{"compound": "clean (110)-oriented GaSb surface", "system": "reaction GaCl(g) → GaCl* (adsorption of a growth species), 1.58 nm² cell", "method": "r2SCAN+rVV10", "remark": "not checked against measurements", "adsorption energy E_ads (negative if bound) [eV]": -1.37}